{"formula": "aqueous-phase oxidation of Al(OH)₂(H₂O)-SbH₂ (a model cluster for AlSb) with H₂O₂ at the Al-Sb bond", "case": "3 further explicit waters, etchant at 1 mol/L, multistep oxidation", "xc": "r²SCAN-D4/SMD//B3LYP-D4", "remark": "this method missed its lab check; the change with temperature is unreliable; the metal has fewer neighbors than in many solids, so may react far more easily than its film; the metal may hold too few waters; ωB97M-V's barriers on metals are below measured ones", "decadic logarithm of the Eyring–Polanyi rate per bond in s⁻¹ at 80 °C with etchant at 1 mol dm⁻³": 9.2}
{"formula": "the aqueous cleavage of the In-O bond of In(OH)2(H2O)-OGa(OH)2(H2O) (a cluster model of an oxide of In, Ga, Zn or Sn, such as IGZO or ITO) by HCl", "case": "3 further explicit waters, etchant at 1 mol/L, its parts already together, a path on which the metal first binds the new group", "xc": "LC-ωPBE-D3(BJ)/SMD//B3LYP-D4", "remark": "this method missed its lab check; the change with temperature is unreliable; the metal has fewer neighbors than in many solids, so may react far more easily than its film; the metal may hold too few waters; ωB97M-V's barriers on metals are below measured ones; forms with a further bridge, which can be much lower, were left out", "log10 of the Eyring rate constant per bond (s⁻¹) at 80 °C and 1 M preassociated etchant": 6.8}
{"formula": "hydrolysis of the Si–N bond in the silicon nitride cluster model Si(NHSiH₃)₂F-NHSiH₃ by water in aqueous solution", "case": "3 further explicit waters, in pure water, associative path", "xc": "r²SCAN-D4/SMD//B3LYP-D4", "remark": "this method missed its lab check; the change with temperature is unreliable; ωB97M-V's Si-N barriers are far below those from measured etch rates", "log₁₀(k_TST/s⁻¹) per bond (pure H₂O, 80 °C)": 3.7, "log₁₀(k_TST/s⁻¹) per bond (pure H₂O, 160 °C)": 3.6}
{"formula": "wet-etch reaction in which H₃PO₄ in water breaks the Si-Si bond of silicon modeled as a SiH(SiH₃)(OH)-SiH₃ cluster", "case": "3 further explicit waters, etchant at 1 mol/L, direct path with no adduct", "xc": "r²SCAN-D4/SMD//B3LYP-D4", "remark": "this method missed its lab check; the change with temperature is unreliable", "decadic logarithm of the Eyring–Polanyi rate per bond in s⁻¹ at 80 °C with etchant at 1 mol dm⁻³": -4.6, "decadic logarithm of the Eyring–Polanyi rate per bond in s⁻¹ at 160 °C with etchant at 1 mol dm⁻³": -3.4}
{"formula": "F⁻-induced scission of the Si-Cl bond of the halogen-etched Si model cluster Si(SiH₃)₃-Cl in water", "case": "6 further explicit waters, etchant at 1 mol/L, associative path", "xc": "LC-ωPBE-D3(BJ)/SMD//B3LYP-D4", "remark": "this method missed its lab check; the change with temperature is unreliable; rough, as its top isn't a saddle", "decadic logarithm of the Eyring–Polanyi rate per bond in s⁻¹ at 80 °C with etchant at 1 mol dm⁻³": 5.3}
{"formula": "aqueous OH⁻ etch step on SiN_x (cage cluster Si₄(NH)₆, Si-N bond broken at corner Si(OH)-NH, other corners H-passivated)", "case": "3 further explicit waters, etchant at 1 mol/L, associative path", "xc": "LC-ωPBE-D3(BJ)/SMD//B3LYP-D4", "remark": "this method missed its lab check; the change with temperature is unreliable; ωB97M-V's Si-N barriers are far below those from measured etch rates", "decadic logarithm of the Eyring–Polanyi rate per bond in s⁻¹ at 80 °C with etchant at 1 mol dm⁻³": 3.5}
{"formula": "aqueous-phase Si–N bond cleavage by H2O, aided by H₃PO₄, in the SiO_xN_y model cluster Si(OSiH₃)₃-NHSiH₃", "case": "3 further explicit waters, etchant at 1 mol/L, associative path", "xc": "r²SCAN-D4/SMD//B3LYP-D4", "remark": "this method missed its lab check; the change with temperature is unreliable; ωB97M-V's Si-N barriers are far below those from measured etch rates", "decadic logarithm of the Eyring–Polanyi rate per bond in s⁻¹ at 80 °C with etchant at 1 mol dm⁻³": 1.6, "decadic logarithm of the Eyring–Polanyi rate per bond in s⁻¹ at 160 °C with etchant at 1 mol dm⁻³": 1.7}
{"formula": "aqueous Si–N cleavage of the SiF₃-N(SiH₃)₂ cluster model of SiN_x with water as the reactant and NH₃ as the promoter", "case": "3 further explicit waters, etchant at 1 mol/L, associative path", "xc": "LC-ωPBE-D3(BJ)/SMD//B3LYP-D4", "remark": "this method missed its lab check; the change with temperature is unreliable; ωB97M-V's Si-N barriers are far below those from measured etch rates", "decadic logarithm of the Eyring–Polanyi rate per bond in s⁻¹ at 80 °C with etchant at 1 mol dm⁻³": 4.8}
{"formula": "HF attack on a Si(OH)₂F-OSiH₃ cluster representing SiO₂ with Si–O bond rupture in aqueous medium", "case": "3 further explicit waters, etchant at 1 mol/L, associative path", "xc": "ωB97M-V/C-PCM//B3LYP-D4", "remark": "this method missed its lab check; the change with temperature is unreliable", "decadic logarithm of the Eyring–Polanyi rate per bond in s⁻¹ at 80 °C with etchant at 1 mol dm⁻³": 3.6}
{"formula": "the aqueous cleavage of the Si-N bond of Si(NH2)2F-NHSiH3 (a cluster model of silicon nitride) by OH⁻", "case": "1 further explicit water, etchant at 1 mol/L, associative path", "xc": "PBE0-D3(BJ)/SMD//B3LYP-D4", "remark": "this method missed its lab check; the change with temperature is unreliable; with so few waters the separated reactants lie too high, so the etchant seems too reactive; ωB97M-V's Si-N barriers are far below those from measured etch rates", "decadic logarithm of the Eyring–Polanyi rate per bond in s⁻¹ at 80 °C with etchant at 1 mol dm⁻³": 5.4}
{"formula": "cleavage of the Si-Si bond in the silicon model cluster Si(SiH₃)₂(OH)-SiH₃ by HF assisted by a second HF in water", "case": "3 further explicit waters, etchant at 1 mol/L, its parts already together, associative path", "xc": "ωB97M-V/C-PCM//B3LYP-D4", "remark": "this method missed its lab check; the change with temperature is unreliable", "log10 of the Eyring rate constant per bond (s⁻¹) at 80 °C and 1 M preassociated etchant": -6.1}
{"formula": "NH₃-mediated Al–N bond hydrolysis in Al(OH)₂(H₂O)–NHAl(OH)₂(H₂O) (AlN cluster model) in water", "case": "3 further explicit waters, etchant at 1 mol/L, hydrolysis", "xc": "r²SCAN-D4/SMD//B3LYP-D4", "remark": "this method missed its lab check; the change with temperature is unreliable; the metal has fewer neighbors than in many solids, so may react far more easily than its film; the metal may hold too few waters; ωB97M-V's barriers on metals are below measured ones; forms with a further bridge, which can be much lower, were left out", "decadic logarithm of the Eyring–Polanyi rate per bond in s⁻¹ at 80 °C with etchant at 1 mol dm⁻³": 5.9}
{"formula": "Si(OH)₃-OGe(OH)₃ + HF + H₃O⁺ reaction (aqueous, Si-O cleavage, SiGe oxide cluster model)", "case": "3 further explicit waters, etchant at 1 mol/L, its parts already together, associative path", "xc": "LC-ωPBE-D3(BJ)/SMD//B3LYP-D4", "remark": "this method missed its lab check; the change with temperature is unreliable", "log10 of the Eyring rate constant per bond (s⁻¹) at 80 °C and 1 M preassociated etchant": 1.9}
{"formula": "the aqueous cleavage of the Si-N bond of Si(OPO(OH)2)(OH)2-NHSiH3 (a cluster model of nitride in phosphoric acid) by OH⁻", "case": "3 further explicit waters, etchant at 1 mol/L, associative path", "xc": "r²SCAN-D4/SMD//B3LYP-D4", "remark": "this method missed its lab check; the change with temperature is unreliable; ωB97M-V's Si-N barriers are far below those from measured etch rates", "decadic logarithm of the Eyring–Polanyi rate per bond in s⁻¹ at 80 °C with etchant at 1 mol dm⁻³": 4.1}
{"formula": "H₃PO₄-mediated Si–N bond breaking with H₃O⁺ participation in the Si(NH₂)₂F-NHSiH₃ cluster model of SiN_x in aqueous media", "case": "3 further explicit waters, etchant at 1 mol/L, its parts already together, associative path", "xc": "ωB97M-V/C-PCM//B3LYP-D4", "remark": "this method missed its lab check; the change with temperature is unreliable; probably overstates the barrier, as another protonated group would leave first; ωB97M-V's Si-N barriers are far below those from measured etch rates", "log10 of the Eyring rate constant per bond (s⁻¹) at 80 °C and 1 M preassociated etchant": 5.4, "log10 of the Eyring rate constant per bond (s⁻¹) at 160 °C and 1 M preassociated etchant": 6.8}
{"formula": "HF-promoted aqueous Si–Br hydrolysis in SiH(SiH₃)₂–Br (a model cluster for Si after halogen etching)", "case": "3 further explicit waters, etchant at 1 mol/L, associative path", "xc": "r²SCAN-D4/SMD//B3LYP-D4", "remark": "this method missed its lab check; the change with temperature is unreliable; rough, as its top isn't a saddle", "decadic logarithm of the Eyring–Polanyi rate per bond in s⁻¹ at 80 °C with etchant at 1 mol dm⁻³": 6.7}
{"formula": "Si–Cl scission by aqueous HF₂⁻ in Si(OSiH₃)₂(OH)-Cl (cluster model for residual chlorine in SiO₂)", "case": "3 further explicit waters, etchant at 1 mol/L, direct path with no adduct", "xc": "ωB97M-V/C-PCM//B3LYP-D4", "remark": "this method missed its lab check; the change with temperature is unreliable", "decadic logarithm of the Eyring–Polanyi rate per bond in s⁻¹ at 80 °C with etchant at 1 mol dm⁻³": 6.0}
{"formula": "the aqueous cleavage of the Si-H bond of Si(GeH3)(OH)2-H (a cluster model of SiGe) by HF", "case": "3 further explicit waters, etchant at 1 mol/L, associative path", "xc": "DLPNO-CCSD(T)/CBS//B3LYP-D4 plus ωB97M-V/SMD solvation", "remark": "this method missed its lab check; the change with temperature is unreliable", "decadic logarithm of the Eyring–Polanyi rate per bond in s⁻¹ at 80 °C with etchant at 1 mol dm⁻³": 0.1}
{"formula": "the aqueous cleavage of the Si-C bond of Si(OH)3-CH3 (a cluster model of a low-k organosilicate) by NH2O⁻", "case": "3 further explicit waters, etchant at 1 mol/L, associative path", "xc": "LC-ωPBE-D3(BJ)/SMD//B3LYP-D4", "remark": "this method missed its lab check; the change with temperature is unreliable; B3LYP-D4 and ωB97M-V disagree, so the saddle may be misplaced", "decadic logarithm of the Eyring–Polanyi rate per bond in s⁻¹ at 80 °C with etchant at 1 mol dm⁻³": -8.8}
{"formula": "the aqueous oxidation of the Ga-As bond of Ga(OH)2(H2O)-AsH2 (a cluster model of GaAs) by H2O2", "case": "1 further explicit water, etchant at 1 mol/L, multistep oxidation", "xc": "PBE0-D3(BJ)/SMD//B3LYP-D4", "remark": "this method missed its lab check; the change with temperature is unreliable; B3LYP-D4 and ωB97M-V disagree, so the saddle may be misplaced; the metal has fewer neighbors than in many solids, so may react far more easily than its film; the metal may hold too few waters; ωB97M-V's barriers on metals are below measured ones", "decadic logarithm of the Eyring–Polanyi rate per bond in s⁻¹ at 80 °C with etchant at 1 mol dm⁻³": -1.8}
{"formula": "H₃O⁺-mediated Si–C bond hydrolysis in Si(CH₃)₂(OH)–CH₃ (low-k SiCOH cluster model) in aqueous solution", "case": "3 further explicit waters, etchant at 1 mol/L, dissociative path", "xc": "PBE0-D3(BJ)/SMD//B3LYP-D4", "remark": "this method missed its lab check; the change with temperature is unreliable; probably too high, as the hydronium must stay beside the bond", "decadic logarithm of the Eyring–Polanyi rate per bond in s⁻¹ at 80 °C with etchant at 1 mol dm⁻³": -11.0, "decadic logarithm of the Eyring–Polanyi rate per bond in s⁻¹ at 160 °C with etchant at 1 mol dm⁻³": -8.3}
{"formula": "aqueous cleavage of the Si-O bond of Si(OH)3-OB(OH)3⁻ (a cluster model of borosilicate glass) by acid hydrolysis with H3O⁺", "case": "3 further explicit waters, etchant at 1 mol/L, associative path", "xc": "ωB97M-V/C-PCM//B3LYP-D4", "remark": "this method missed its lab check; the change with temperature is unreliable", "decadic logarithm of the Eyring–Polanyi rate per bond in s⁻¹ at 80 °C with etchant at 1 mol dm⁻³": 2.7, "decadic logarithm of the Eyring–Polanyi rate per bond in s⁻¹ at 160 °C with etchant at 1 mol dm⁻³": 4.4}
{"formula": "the aqueous cleavage of the Si-N bond of Si(OH)3-NHSiH3 (a cluster model of silicon nitride) by water (helped by H3PO4)", "case": "3 further explicit waters, etchant at 1 mol/L, associative path", "xc": "LC-ωPBE-D3(BJ)/SMD//B3LYP-D4", "remark": "this method missed its lab check; the change with temperature is unreliable; ωB97M-V's Si-N barriers are far below those from measured etch rates", "decadic logarithm of the Eyring–Polanyi rate per bond in s⁻¹ at 80 °C with etchant at 1 mol dm⁻³": 5.0, "decadic logarithm of the Eyring–Polanyi rate per bond in s⁻¹ at 160 °C with etchant at 1 mol dm⁻³": 4.4}
{"formula": "HF-assisted B–F bond hydrolysis in aqueous [B(OH)₃-F]⁻", "case": "3 further explicit waters, etchant at 1 mol/L, dissociative path", "xc": "r²SCAN-D4/SMD//B3LYP-D4", "remark": "this method missed its lab check; the change with temperature is unreliable", "decadic logarithm of the Eyring–Polanyi rate per bond in s⁻¹ at 80 °C with etchant at 1 mol dm⁻³": 7.4}